DFT results

## Ir<sub>2</sub>ScY in Fm-3m, no. 225
r2SCAN results
density: 11.77 g/cm³
cohesive energy: 6.53 eV/atom
states at Fermi level: 0.324 per eV per atom

## Nb<sub>5</sub>O<sub>4</sub> in I4/m, no. 87
PBEsol results
density: 8.47 g/cm³
energy above competing phases: 335 meV/atom
states at Fermi level: 0.45 per eV per atom

## InMg<sub>2</sub>Sb<sub>2</sub> in P-3m1, no. 164
r2SCAN results
density: 4.83 g/cm³
energy above competing phases: 106 meV/atom
cohesive energy: 2.48 eV/atom
states at Fermi level: 0.34 per eV per atom

## Cu<sub>3</sub>La<sub>2</sub>Ba<sub>10</sub>O<sub>6</sub>N<sub>6</sub> in Immm, no. 71
PBEsol results
density: 6.21 g/cm³
energy above competing phases: 32 meV/atom
states at Fermi level: 0.40 per eV per atom

## Al<sub>4</sub>Mg<sub>3</sub>As<sub>6</sub>S<sub>8</sub>Cl<sub>2</sub> in P-3m1, no. 164
r2SCAN+rVV10 results
density: 3.10 g/cm³
energy above competing phases: 31 meV/atom
cohesive energy: 3.99 eV/atom

## Pr<sub>7</sub>O<sub>8</sub>Te<sub>2</sub> in R-3m, no. 166
r2SCAN+D4 results
density: 6.93 g/cm³
energy above competing phases: 131 meV/atom
states at Fermi level: 0.27 per eV per atom

## Bi<sub>4</sub>Lu<sub>4</sub>Na<sub>8</sub>HTe<sub>16</sub> in C2/m, no. 12, spin polarization neglected
r2SCAN+rVV10 results
density: 6.25 g/cm³
cohesive energy: 3.40 eV/atom
states at Fermi level: 0.044 per eV per atom

## Pt4PbSb3 in P63/mmc
revTPSS results
density: 13.26 g/cm³
states at Fermi level: 0.45 per eV per atom

## GdBi<sub>10</sub>CrGe<sub>12</sub>Te<sub>36</sub> in #5
r2SCAN+rVV10 results
density: 6.38 g/cm³
energy above competing phases: 9 meV/atom
cohesive energy: 3.12 eV/atom

## TiZn<sub>4</sub>Mg<sub>11</sub>S<sub>16</sub> in I-42m, no. 121
r2SCAN results
density: 2.58 g/cm³
energy above competing phases: 75 meV/atom
cohesive energy: 3.82 eV/atom

## NiLu<sub>2</sub>Si<sub>6</sub> in Cmmm, no. 65
r2SCAN results
density: 6.44 g/cm³
energy above competing phases: 93 meV/atom
cohesive energy: 5.06 eV/atom
states at Fermi level: 0.27 per eV per atom

## Zr<sub>2</sub>HfO<sub>6</sub> in P4<sub>2</sub>/nmc, no. 137
r2SCAN results
density: 7.51 g/cm³
energy above competing phases: 34 meV/atom
cohesive energy: 7.59 eV/atom

## Sn<sub>8</sub>PdSrBa<sub>6</sub>O<sub>24</sub> in Pmm2, no. 25
r2SCANh results
density: 6.98 g/cm³
energy above competing phases: 60 meV/atom

## ZnCdSeS in Pca2<sub>1</sub>, no. 29
r2SCAN results
density: 5.00 g/cm³
energy above competing phases: 36 meV/atom
cohesive energy: 2.84 eV/atom

## Pd<sub>3</sub>Fe<sub>7</sub> in P-1, no. 2
r2SCAN results
density: 9.09 g/cm³
energy above competing phases: 31 meV/atom
cohesive energy: 4.55 eV/atom
states at Fermi level: 0.67 per eV per atom

## Ti<sub>2</sub>Be<sub>4</sub>Sr<sub>9</sub>BaN<sub>12</sub> in P4/nmm, no. 129
r2SCAN results
density: 4.34 g/cm³
energy above competing phases: 23 meV/atom
cohesive energy: 4.72 eV/atom

## ordered Cd<sub>0.25</sub>Zn<sub>0.75</sub>Te in I-42m, no. 121
r2SCAN+rVV10 results
density: 5.73 g/cm³
energy above competing phases: 6 meV/atom
cohesive energy: 2.55 eV/atom

## BaTi4N4 in P-42m
r2SCAN results
density: 4.64 g/cm³
energy above competing phases: 296 meV/atom
cohesive energy: 5.86 eV/atom
states at Fermi level: 0.62 per eV per atom

## Pt<sub>6</sub>Mg<sub>2</sub>B in Fm-3m, no. 225
r2SCAN results
density: 15.49 g/cm³
energy above competing phases: -86 meV/atom
cohesive energy: 5.56 eV/atom
states at Fermi level: 0.47 per eV per atom

## TlCa<sub>5</sub>Co<sub>2</sub>Se<sub>8</sub>O<sub>24</sub> in P2/c, no. 13
r2SCAN+U results
density: 3.89 g/cm³
energy above competing phases: 21 meV/atom

## Pd<sub>3</sub>Se<sub>2</sub> in R32, no. 155
r2SCAN results
density: 8.38 g/cm³
energy above competing phases: 16 meV/atom
cohesive energy: 3.78 eV/atom
states at Fermi level: 0.37 per eV per atom

## Ga<sub>2</sub>CdGeAs<sub>4</sub> in I-42m, no. 121
r2SCAN results
density: 5.41 g/cm³
energy above competing phases: 12 meV/atom
cohesive energy: 3.05 eV/atom

## IrHf<sub>2</sub>ScGeSi in Cmcm, no. 63
r2SCAN results
density: 10.54 g/cm³
energy above competing phases: 78 meV/atom
cohesive energy: 6.31 eV/atom
states at Fermi level: 0.54 per eV per atom

## TcTi in Pm-3m, no. 221
PBEsol results
density: 8.38 g/cm³
states at Fermi level: 0.79 per eV per atom

## molybdenite (molybdenum disulphide) in P6<sub>3</sub>/mmc, no. 194
r2SCAN+D4 results
density: 4.88 g/cm³
energy above competing phases: -255 meV/atom
experiment: density 4.9982 g/cm³ (molybdenite, 299 K, X-ray diffraction)

## LiLaMo<sub>6</sub>Se<sub>6</sub>S<sub>2</sub> in #1
r2SCAN+rVV10 results
density: 6.62 g/cm³
energy above competing phases: 20 meV/atom
cohesive energy: 5.01 eV/atom

## ZnTeO4 in P21/c
r2SCAN results
density: 6.32 g/cm³
energy above competing phases: -27 meV/atom
cohesive energy: 3.77 eV/atom

## Pr2Y3Pt2Bi in I-42m
PBEsol results
density: 8.96 g/cm³
states at Fermi level: 0.98 per eV per atom

## Al2BiAs in I-42d
r2SCAN+rVV10 results
density: 5.23 g/cm³
cohesive energy: 3.53 eV/atom

## AsTe<sub>3</sub> in R-3m, no. 166
r2SCAN+rVV10 results
density: 6.69 g/cm³
energy above competing phases: 100 meV/atom
cohesive energy: 2.55 eV/atom
states at Fermi level: 0.52 per eV per atom

## Ga<sub>5</sub>Cd<sub>5</sub>Zr<sub>16</sub>N<sub>8</sub> in P-6m2, no. 187
r2SCAN results
density: 7.17 g/cm³
energy above competing phases: 54 meV/atom
cohesive energy: 5.51 eV/atom
states at Fermi level: 0.32 per eV per atom

## LaSr<sub>2</sub>O<sub>3</sub> in I4/mmm, no. 139
r2SCAN+rVV10 results
density: 5.94 g/cm³
energy above competing phases: 49 meV/atom
cohesive energy: 5.81 eV/atom
states at Fermi level: 0.22 per eV per atom